DFT results

At the ωB97X-D3(BJ) level, the activated complex through which IrF₆ and Al(C₂H₅)₃ exchange ligands in the gas phase to form Ir(C₂H₅)F₅ and Al(C₂H₅)₂F (quartet path, step 1 of 2) shows an Al-F bond distance (bond that forms during the reaction) of 1.83 Å and an Al–F Mayer BO (bond made in the reaction) of 0.59.
At the ωB97X-D3(BJ) level, gaseous AlF(NH2)2⁺ (doublet, cation of: diamidofluoroaluminium) shows a distance between Al and F of 1.622 Å, a distance from the Al centre to the nearest ligand N atom of 1.727 Å, a longest Al–N distance from the central atom to a ligand of 1.935 Å, a smallest fluorine–aluminum–nitrogen angle of 108 °, a maximum F–Al–N valence angle of 141 ° and an angle between two Al–N bonds of 112 °.